- ordered Zr0.25Ti0.75O2 (space group Cm, no. 8), +2.4% biaxial strain in the (100) plane: GFN1-xTB (tight binding) (remark: doubtful) harmonic mean of the directional hole effective masses 3.544 m_e
- HfNbCN (space group R3m, no. 160), -3% uniaxial strain along [1-100]: TPSS D(E) averaged from about 0.2 eV below to about 0.2 eV above EF 0.320 states/eV per atom, avg. Fermi velocity vF 6.713 10⁵ m/s
- Ba2FeNbO6 (space group P4/mmm), +3% biaxial strain in the (001) plane: LDA (remark: not the ground state) net magnetic moment μ 0.37 μB/atom
- AuLi2AsO4 (space group P-42m, no. 111): HSE computed min. direct gap 1.887 eV
- WC-type MoN (space group P-6m2, no. 187): GGA-PBE density of states at the Fermi energy 0.550 states/eV per atom, avg. Fermi velocity vF 6.286 10⁵ m/s
- ordered Sn0.5Ge0.5Se2, 2D sheet, +2.4% biaxial strain in its plane: SCAN E_vac − E_CBM 5.67 eV
- Zn5STe4 (space group R3m): MACE-MPA-0 (machine-learned potential) (remark: without LO-TO splitting) highest optical phonon frequency at Γ 273 cm⁻¹
- Zn3Cd3STe5 (space group Pmmm, no. 47): r²SCAN (remark: doubtful: it includes the strain energy of another functional's geometry) ΔHf -0.33 eV atom⁻¹